Simulation summary

NbW (P4/mmm), constrained to the NbRu lattice; GGA-PBE; DOS within ~0.2 eV of EF 0.547 states/eV per atom; average band velocity magnitude at EF 8.873 10⁵ m/s
V3Mn3Si2 (Pm); GGA-PBEsol; DOS within ~0.2 eV of EF 0.852 states/eV per atom
AuCuSn8 (C222), (100) biaxial strain, ε = -2.4%; GGA-PBE; DOS within ~0.2 eV of EF 0.415 states/eV per atom; strain energy per atom 9.991 meV atom⁻¹; average in-plane stress (tensile positive) -2.711 GPa
TiPBr, sheet, -3% uniaxial strain in its plane, at right angles to a shortest lattice vector; optB88-vdW; DOS within ~0.2 eV of EF 0.182 states/eV per atom